First-principles data

Compound & Space group & System & Method & Result & expt. \\
\hline
cadmium monosulfide & P6_3mc, No. 186 & - & r²SCAN & hole conductivity effective mass (directional harmonic mean) 0.351 mₑ & CdS (wurtzite, zincblende): hole mass = 0.8 m_e (300 K) \\
AlInO3 & R32, No. 155 & biaxially strained by +1% in the (0001) plane, cell otherwise fixed & HSE06@PBE & calculated lowest direct bandgap 4.290 eV & - \\
GeSi3 & R3m & at 1 GPa & PBEsol & lattice parameter a 3.874 Å; c-axis lattice parameter 18.96 Å; mass density 3.171 g/cc; mean nearest-neighbor separation 2.358 Å; shortest Si–X distance (X in the first shell) 2.343 Å; maximum first-shell Si–neighbour separation r_max 2.400 Å & - \\
NbTaLi2O6 & R-3, No. 148 & at p = 3 GPa & HSE06@PBE & calculated bandgap 4.8 eV & - \\